DFT results

Compound & Space group & System & Functional & PBEsol+U+V band gap [eV] \\
\hline
Ni3MnFe2O8 & R-3m & element: Ni & PBEsol+U+V (U and V by linear response) & 1.07 \\
grattarolaite (Fe3O3(PO4)) & R3m & element: Fe & PBEsol+U+V (U and V by linear response) & 3.32 \\
NiVO4 & C2/c & element: Ni & PBEsol+U+V (U and V by linear response) & 0.46 \\